formula	symmetry	theory	volume per atom [A^3/atom]
monoclinic Ga₈O₁₁	P2₁/m	r²SCAN	10.9
hexagonal PbThF₆	P-6m2	r²SCAN+rVV10	14.0
hexagonal EuIr₅	P6/mmm	r²SCAN	17.4
orthorhombic ScPtCu	Cmcm	PBEsol	16.0